When B3 magnesium telluride (-3.6% strain applied along the [001] axis) is calculated with PBEsol, the strain energy is 2.475 meV atom⁻¹ and the uniaxial stress (tension positive) is -0.617 GPa.